Simulation summary

ZnxCd1−xSe (x = 0.0625)/CdS1−xSex (x = 0.5) interface (substrate: MgSe0.75Te0.25(001)) by HSE06 with spin–orbit coupling => electron barrier from the first layer into the second 0.033 eV, hole barrier from the first layer into the second 0.204 eV, calculated first layer's gap 1.410 eV, calculated second layer's gap 1.647 eV
BaTiO3/LaxY1−xScO3 (x = 0.5) interface (substrate: BaTiO3(001)) by a dielectric-dependent hybrid with spin–orbit coupling => hole barrier from the first layer into the second 0.315 eV, calculated first layer's gap 3.187 eV, calculated second layer's gap 6.317 eV
P63/mmc Ti2GaN(0001) on F-43m ZnSe(111)A by r2SCAN+rVV10 with HSE06 band edges (remark: this method failed a lab check: a barrier's change between two metals on one substrate) => electron barrier 0.17 eV, hole barrier 2.17 eV
LaInO3/PbSnO3 on LaInO3(001) by a dielectric-dependent hybrid with spin–orbit coupling (remark: this method failed a lab check: barrier for electrons) => electron barrier from the first layer into the second -1.328 eV